First-principles data

Task: estimate the r²SCAN+rVV10 result for a neutral Cu monovacancy in Cu2ZrTe3 [C2/m] (Wyckoff position 4i (0.29, 0, 0.58), Cu-rich limit).
Answer: formation energy 0.2 eV